BaMoSe$_4$ (I4$_1$/a) by HSE06 → formation energy -0.9 eV/atom
Mn$_2$Ga$_2$Si (P$\bar{3}$m1) by PET-OMat-S (machine-learned potential) → lowest optical phonon at the zone centre (negative if imaginary) 25.33 cm⁻¹
W$_3$Co$_2$Al$_3$ (P$\bar{6}$2m) by vdW-DF3-opt2 → calculated band gap 0.0 eV
BaSiP$_2$O$_8$ (C2/m), -0.8% biaxial strain parallel to (001) by HSE06 → longest distance from Ba to its first shell of neighbours 2.958 Å, strain normal to the (001) plane 0.361 %